DFT results

crystal  space group  theory  m<sub>e</sub>* [m_0]
Ag<sub>7</sub>AlF<sub>12</sub>  P-1, #2  r²SCAN  3.90
NaCuSnS<sub>3</sub>  P2<sub>1</sub>/m, #11  r²SCAN  0.59
C-type InP3O9  Cc  r²SCAN  0.59
C<sub>13</sub>H<sub>16</sub>O<sub>4</sub>S<sub>2</sub>  P2<sub>1</sub>, #4  r2SCAN+rVV10  11.00